First-principles data

a-Si:H with 10 at.% H (H12Si108 model), reaction Si-H + CH3OH → Si-OCH3 + H2 of one molecule with one Si-H bond, at one 1.49 Å bond picked as typical, with the attacked Si bonded to 1 H and 3 Si, and the leaving H to 1 Si, at the transition state / r2SCAN+rVV10 (remark: a learned potential made the glass) / Bader charge of the attacked Si 0.78 e / Bader charge of the leaving H -0.44 e / Bader charge of the molecule's O -1.29 e / Bader charge of the transferred H 0.31 e
N on Si's site near the interface of SiO2 on Si(001) (model 2), z = 0.8 Å into amorphous SiO2, with z = 0 at interface 1 / TASK (remark: one site in one model; one charge is only metastable; includes a wider rearrangement of the stack; its rebonding leaves an atom further out short of a bond; its depth differs with its charge; the same calculation in HSE06 missed its lab check) / transition level above valence band of Si (+1/0) 1.15 eV
OH⁻-induced splitting of the Si–N bond of the water-solvated silicon nitride cluster SiF3-NHSiH3, 1 M etchant, 4 more waters treated explicitly, associative channel / PBE0-D3(BJ)/SMD//B3LYP-D4 (remark: this method missed its lab check; in ωB97M-V/SMD it lies below a neighboring minimum, so is no barrier from that side) / Gibbs energy of the third transition state relative to the separated reactants (H transfer, 25 °C) -26.1 kJ/mol / Gibbs energy of the fourth transition state relative to the separated reactants (Si-N breaks, 25 °C) -33.7 kJ/mol
aqueous cleavage of the Si-Si bond of SiH(OH)-Si on an edge of a ten-atom cage cut from silicon and capped with H, as on a (100) face (a cluster model of silicon) by acid hydrolysis with H3O⁺, direct mechanism with no adduct intermediate, 3 additional explicit waters, etchant concentration 1 mol/L / ωB97M-V/C-PCM//B3LYP-D4 (remark: this method missed its lab check; in ωB97M-V/SMD it lies below a neighboring minimum, so is no barrier from that side; probably too high, as the hydronium must stay beside the bond) / Gibbs energy of the second transition state relative to the separated reactants (2 H transfers, 25 °C) 140.3 kJ/mol
F/1T-HfS2 monolayer (single adatom) / rev-vdW-DF2 (remark: the same calculation in r2SCAN+rVV10 missed its lab check on barriers) / hopping diffusion barrier in the easiest direction 0.800 eV
oxidation of the Si–Ge bond in the SiGe cluster model Si(OH)2F-GeH3 by H2O2 in aqueous solution, 1 M etchant, +3 explicit H2O, multi-step oxidation / ωB97M-V/SMD//B3LYP-D4 (remark: this method missed its lab check; ωB97M-V's barriers for Ge and SiGe are far above those from measured etch rates) / Gibbs energy barrier at 25 °C (largest rise from the reactants or any minimum reached first) 85.2 kJ/mol / log10 of the Eyring rate per bond in s⁻¹ (25 °C, 1 mol/L of etchant) -2.1 / log10 of the second-order Eyring rate constant per bond in L mol⁻¹ s⁻¹ (25 °C, dilute limit) -2.1
gaseous IrMeCl, name: chloro(methyl)iridium / G0W0@ωB97X-D3(BJ)//ωB97X-D3(BJ) (remark: not checked against measurements; a ground state's spin is unsure) / binding energy of occupied level 13 (counted from the highest, with levels of like energy grouped) 15.2 eV / binding energy of occupied level 14 (counted from the highest, with levels of like energy grouped) 15.5 eV / binding energy of occupied level 15 (counted from the highest, with levels of like energy grouped) 23.0 eV / binding energy of occupied level 16 (counted from the highest, with levels of like energy grouped) 24.3 eV
4H-SiC(0001) slab with one OH adsorbed on every first-layer Si atom, band of the O-H stretch of hydrogen-bonded OH bonded to Si (the 2nd highest in wavenumber of 3 such; one mode per cell) at the reacting site after the step O-H* + HfCl4 → O-HfCl3* + HCl, A_cell = 1.0 nm² / r2SCAN+rVV10 (remark: an idealized termination; the product may have lower forms) / mean length of the stretching bonds 0.975 Å / Cartesian force constant between the bond's two atoms (along the bond) 42.6 eV/Å² / hydrogen-bond length from H to Cl 2.18 Å
amorphous In-Ga-Zn oxide (In:Ga:Zn = 3:2:1), In atom (bonded to 6 O; 3.47 Å from the defect) at an O vacancy with one H 6.8 Å away (charge +1; as H on metal; the missing O was bonded to 2 In, 1 Ga and 1 Zn; the metals nearest to the vacant site are Zn at 1.9 Å, In at 1.9 Å, Ga at 2.3 Å, In at 2.5 Å and In at 3.4 Å) / HSE06 on r2SCAN geometries (remark: such values missed their lab check, which had only other elements; a learned potential made the glass; includes a lasting rearrangement of the glass; the sign means little, as η is near 1) / quadrupole coupling C_Q of ¹¹⁵In 229 MHz
reaction Rh(hfac)(CO)2* → Rh(hfac)(CO)* + CO* on Rh(100), hfac: hexafluoroacetylacetonate / harmonic transition-state theory on optB88-vdW//rev-vdW-DF2 (remark: the same calculation in rev-vdW-DF2 missed its lab check on barriers) / log10 of the forward rate constant in s⁻¹ (200 °C) 10.7 / log10 of the forward rate constant in s⁻¹ (300 °C) 11.1 / log10 of the forward rate constant in s⁻¹ (400 °C) 11.4 / log10 of the backward rate constant in s⁻¹ (300 °C, per site at unit coverages) 9.7 / log10 of the reaction probability per collision from the gas (300 °C) 0.0
bixbyite Y2O3 exposing an adsorbate-free (111) plane, surface Y atom (bonded to 5 O, and to O of the adsorbate; 0.8 Å below the adsorbate-free surface's top heavy atom; one of 2 alike) beside reacted MeOH (split into CH3O (on Y) and H (on O)), areal coverage of 0.52 per square nanometer / r2SCAN+rVV10 (remark: other products may be lower) / shortest bond length Y-O 2.17 Å / longest bond length Y-O 2.45 Å / bond length Y-O (to the adsorbate) 2.39 Å
α-alumina [R-3c, #167], Ge–Y complex (Ge_{Al}–Y_{Al}), charge 0, spin 1/2, about C3 symmetry, nucleus: Ge with 6 O at 1.98 to 2.12 Å, part of the defect and with the most spin / DFT-HSE06 (remark: this charge is never the stable one; the isotropic part lacks core polarization) / isotropic ⁷³Ge hyperfine coupling a -1651 MHz / axial ⁷³Ge hyperfine coupling b (A∥ = a + 2b) -0.42 MHz
β-Si3N4(0001) (NH2: 6.0/nm², NH: 6.0/nm²), reaction Si-N-H* + BCl3 → Si-N-BCl2* + HCl (next cycle's ligand exchange; following N-H* + SiCl4 → N-SiCl3* + HCl and then N-SiCl3* + NH3 → N-SiCl2(NH2)* + HCl and then N-SiCl2(NH2)* + NH3 → N-SiCl(NH2)2* + HCl and then N-SiCl(NH2)2* + NH3 → N-Si(NH2)3* + HCl; the grafted Si is bonded to one NH of the surface), lateral cell size 1.50 nm² / transition-state theory on HSE06-D3(BJ)//r2SCAN+rVV10 with a CCSD(T) cluster correction (remark: r2SCAN+rVV10 missed its lab check on barriers) / log10 of the rate constant of crossing the barrier in s⁻¹ (from the adsorbed state, 100 °C) -1.5 / log10 of the rate constant of crossing the barrier in s⁻¹ (from the adsorbed state, 200 °C) 1.6 / log10 of the rate constant of crossing the barrier in s⁻¹ (from the adsorbed state, 300 °C) 3.6 / log10 of the rate constant of crossing the barrier in s⁻¹ (from the adsorbed state, 400 °C) 5.1
C14 YOs2 / RPBE + Boltzmann transport (remark: the same calculation in r2SCAN missed its lab check; the phonons aren't converged; the lattice has imaginary phonons at 295 K in one or more functionals; the mean free path is too short for Boltzmann transport to be reliable) / electron mean free path at 295 K, as ρλ over the phonon-limited resistivity (along a) 1.17 nm / electron mean free path at 295 K, as ρλ over the phonon-limited resistivity (along c) 1.15 nm / current-weighted electron mean free path at 295 K (along a) 1.45 nm / current-weighted electron mean free path at 295 K (along c) 1.31 nm
the aqueous cleavage of the Si-O bond of SiH2(SiH3)-OH (a cluster model of silicon) by F⁻, 3 further explicit waters, etchant at 1 mol/L, associative path / ωB97M-V/SMD//B3LYP-D4 (remark: this method missed its lab check) / Gibbs energy of the first transition state relative to the separated reactants (Si-F forms, 25 °C) 48.0 kJ/mol / Gibbs energy of the product complex relative to the separated reactants (25 °C) 88.3 kJ/mol
amorphous SiO2 with 4.1 OH per nm², reaction (O)2ZrCl2* + H2O → (O)2ZrCl(OH)* + HCl (co-reactant's ligand exchange; following O-H* + ZrCl4 → O-ZrCl3* + HCl and then O-H* + O-ZrCl3* → (O)2ZrCl2* + HCl; the grafted Zr is bonded to two O and one OH of the surface), 1.45 nm² cell / RPBE//r2SCAN+rVV10 (remark: not checked against measurements; one patch of a glass that a learned potential made) / reaction energy (from the separated reactants to the separated products) 0.29 eV / reaction energy (from the separated reactants to the separated products, at the best site found) 0.25 eV / reaction energy (from the separated reactants to the adsorbed products, before desorption) 0.22 eV / desorption energy of the gaseous product 0.07 eV
bare Ir(111), band of the rock of CH3 bonded to Ir (2 modes per cell) at the reacting site before the step Me* → CH2* + H* (earlier: Me is adsorbed alone), 1.0 nm² cell / rev-vdW-DF2 (remark: such values missed their lab check in r2SCAN+rVV10) / harmonic wavenumber (intensity-weighted mean) 742 cm-1
monoclinic HfO2 [P21/c], La on Hf's site next to W on Hf's site, charge -2, spin 3/2, about C1 symmetry, nucleus: W with 6 O at 2.03 to 2.20 Å, part of the defect and with the most spin / DD-PBE0 on HSE06 geometries / net spin on the atom (in its Voronoi cell) 2.223 electrons
tetragonal hafnium silicate [I41/amd, #141], Ti–vacancy complex (Ti_{Hf}–Vac_{Si}), lowest-energy configuration for each charge state / DFT-HSE06 (remark: the supercell may bias an open shell's anisotropy; not checked against measurements) / lowest principal value of the elastic dipole (positive if it expands the crystal) (charge -3, Fermi level at the valence band top) 7.7 eV / middle principal value of the elastic dipole (positive if it expands the crystal) (charge -3, Fermi level at the valence band top) 8.3 eV / highest principal value of the elastic dipole (positive if it expands the crystal) (charge -3, Fermi level at the valence band top) 19.2 eV
amorphous 1:2:1 indium-gallium-zinc oxide, In atom (bonded to 5 O; 2.58 Å from the defect) at an O vacancy holding one H (charge +1; as H on metal; the missing O was bonded to 1 In and 2 Ga; nearest metals Ga at 1.7 Å, In at 2.7 Å, Ga at 2.9 Å, Ga at 3.0 Å and Zn at 3.1 Å) / DFT-r2SCAN (remark: not checked against measurements; a learned potential made the glass; without the cell's charged background, about 0.2 eV higher per unit of positive charge; with the core hole its sign may differ) / initial-state In 1s binding-energy shift (relative to its element's mean in the defect-free film) -0.34 eV / initial-state In 1s binding-energy shift (relative to the same atom without the defect) -0.01 eV
bare Cu(111), surface Cu atom (bonded to 9 Cu, and to Br of the adsorbate; level with the adsorbate-free surface's top heavy atom; one of 9 alike) beside reacted SbBr3 (split into Sb (on Cu) and 3 × Br (on Cu)), coverage 1.14 per nm² / r2SCAN on r2SCAN+rVV10 geometries (remark: other products may be lower) / Bader charge of Cu (ground state) 0.11 e / Bader charge of Cu (with the core hole, counting its charge) 0.62 e / range of the initial-state Cu 2p3/2 shifts over the like atoms (highest less lowest) 0.09 eV
Zn2SnO4 (P4122) doped to 3.1×10²¹ cm⁻³ with W on the Zn sublattice (12.5% of sites), ordered array of neutral impurities, 6 nearest-neighbor O, pure host's r2SCAN lattice, local symmetry 2, spin-orbit coupling neglected / HSE06 on r2SCAN geometries (remark: not checked against measurements) / Fermi level above the conduction band edge (undoped host with as many electrons in jellium) 2.056 eV
the reaction Al(N(CH3)2)2(Cp)* → Al(N(CH3)2)2* + (Cp)* on Al/Cu-terminated θ-CuAl2(101) / harmonic transition-state theory on RPBE//rev-vdW-DF2 (remark: the surface itself rearranges; the saddle has no imaginary mode on a rigid slab) / log10 of the forward rate constant in s⁻¹ (200 °C) 10.6 / log10 of the forward rate constant in s⁻¹ (300 °C) 11.1 / log10 of the forward rate constant in s⁻¹ (400 °C) 11.4
gaseous Er2(C2H12B2N)6 (C2H12B2N has SMILES [BH3-][N+]([BH3-])(C)C), from the crystal with space group Pna21, 4 formula units per primitive cell, an ordered model of a disordered crystal / rev-vdW-DF2 / dipole moment 0.00 D / mean Er-B bond length 2.700 Å